DFT results

Crystal	Symmetry	Functional	Remark	Formation energy [eV/atom]
tetragonal WV₂O₆	No. 136	HSE06	doubtful: it includes the strain energy of another functional's geometry	-2.50
orthorhombic Ca₃Ga₂Ge₂	No. 71	PET-OMat-S (machine-learned potential)	-	-0.59
hexagonal Cs₂AgAuTe₂	No. 187	LDA	doubtful: it includes the strain energy of another functional's geometry	-0.62
Cs2MgFeH6	P-3m1	GGA-PBEsol	-	-0.30
orthorhombic GaB₂As₂Sb	No. 44	LDA	doubtful: it includes the strain energy of another functional's geometry	0.16
tetragonal ZrTi₃Nb₂Sb₂	No. 107	GGA-PBEsol	-	-0.39
tetragonal Ti₃CN₂	No. 129	HSE06	doubtful: it includes the strain energy of another functional's geometry	-1.59
CaTaNO2	I4/mcm	MACE-MPA-0 (machine-learned potential)	-	-2.48